Task: estimate the PBEsol on r2SCAN geometries result for Sc diffusion by exchange with a vacancy in titanium nitride (TiN) in Fm-3m (Ti-site substitutional–vacancy pair, vacancy also on the Ti site) (remark: not checked against measurements).
Answer: Eb(solute–vacancy), with Eb > 0 for attraction 0.02 eV

Q: What does RPBE on r2SCAN geometries give for Mo diffusion by exchange with a vacancy in tantalum aluminum carbide (Ta2AlC) in P63/mmc (Al-site substitutional–vacancy pair, vacancy also on the Al site) (remark: not checked against measurements)?
A: The Eb(solute–vacancy), with Eb > 0 for attraction is -0.05 eV.

Q: What does RPBE on r2SCAN geometries give for Sc migration by the vacancy mechanism in NbAl3 in I4/mmm (on Al's site, paired with a vacancy of Al) (remark: not checked against measurements)?
A: The Eb(solute–vacancy), with Eb > 0 for attraction is 0.02 eV.

Q: What does optB86b-vdW on r2SCAN geometries give for K migration by the vacancy mechanism in W2C in P-31m (on W's site, paired with a vacancy of W) (remark: not checked against measurements)?
A: The Eb(solute–vacancy), with Eb > 0 for attraction is 1.95 eV.

Q: What does RPBE on r2SCAN geometries give for Sn migration by the vacancy mechanism in Ni2Al3 in P-3m1 (on Al's site, paired with a vacancy of Al) (remark: not checked against measurements; the host rearranges differently round the pair and the lone vacancy; in the lowest pair an atom of Ni has filled the Al vacancy and left its own site empty)?
A: The Eb(solute–vacancy), with Eb > 0 for attraction is 0.51 eV.

Task: estimate the r2SCAN result for Be migration by the vacancy mechanism in TaN in P-6m2 (on N's site, paired with a vacancy of N) (remark: not checked against measurements; may not be converged with the cell's size).
Answer: Eb(solute–vacancy), with Eb > 0 for attraction 0.83 eV

Task: estimate the optB86b-vdW on r2SCAN geometries result for Ni diffusion by exchange with a vacancy in tantalum boride (TaB2) in P6/mmm (Ta-site substitutional–vacancy pair, vacancy also on the Ta site) (remark: not checked against measurements).
Answer: Eb(solute–vacancy), with Eb > 0 for attraction -0.01 eV

Task: estimate the optB86b-vdW on r2SCAN geometries result for Ag migration by the vacancy mechanism in TiSi in Pnma (on Ti's site, paired with a vacancy of Ti, axes b < c < a) (remark: not checked against measurements).
Answer: Eb(solute–vacancy), with Eb > 0 for attraction 0.34 eV

Q: What does PBEsol on r2SCAN geometries give for Be migration by the vacancy mechanism in NiAl in Pm-3m (on Al's site, paired with a vacancy of Al) (remark: not checked against measurements; in the lowest pair an atom of Ni has filled the Al vacancy and left its own site empty)?
A: The Eb(solute–vacancy), with Eb > 0 for attraction is 0.01 eV.

Task: estimate the RPBE on r2SCAN geometries result for Sc diffusion by exchange with a vacancy in vanadium aluminum carbide (V2AlC) in P63/mmc (Al-site substitutional–vacancy pair, vacancy also on the Al site) (remark: not checked against measurements).
Answer: Eb(solute–vacancy), with Eb > 0 for attraction 0.00 eV

Q: What does optB86b-vdW on r2SCAN geometries give for Li migration by the vacancy mechanism in NbC in Fm-3m (on Nb's site, paired with a vacancy of Nb) (remark: not checked against measurements; may not be converged with the cell's size)?
A: The Eb(solute–vacancy), with Eb > 0 for attraction is -0.26 eV.

Task: estimate the PBEsol on r2SCAN geometries result for Y diffusion by exchange with a vacancy in tantalum carbide (Ta2C) in P-3m1 (Ta-site substitutional–vacancy pair, vacancy also on the Ta site) (remark: not checked against measurements).
Answer: Eb(solute–vacancy), with Eb > 0 for attraction 1.22 eV

Q: What does PBEsol on r2SCAN geometries give for Pt diffusion by exchange with a vacancy in Ti3SiC2 in P63/mmc (Si-site substitutional–vacancy pair, vacancy also on the Si site) (remark: not checked against measurements)?
A: The Eb(solute–vacancy), with Eb > 0 for attraction is 0.02 eV.

Task: estimate the r2SCAN result for Ir diffusion by exchange with a vacancy in titanium silicide (TiSi2) in Fddd (from substitutional Ir on the Si sublattice plus an Si vacancy, the most stable pair having Ir on an Ti site, lattice parameters a < b < c) (remark: not checked against measurements; the host rearranges differently round the pair and the lone vacancy).
Answer: Eb(solute–vacancy), with Eb > 0 for attraction 1.32 eV

Q: What does PBEsol on r2SCAN geometries give for K migration by the vacancy mechanism in RuSi in Pm-3m (on Ru's site, paired with a vacancy of Ru) (remark: not checked against measurements; may not be converged with the cell's size)?
A: The Eb(solute–vacancy), with Eb > 0 for attraction is 0.42 eV.

Task: estimate the r2SCAN result for Bi diffusion by exchange with a vacancy in tungsten carbide (WC) in P-6m2 (C-site substitutional–vacancy pair, vacancy also on the C site) (remark: not checked against measurements).
Answer: Eb(solute–vacancy), with Eb > 0 for attraction 0.36 eV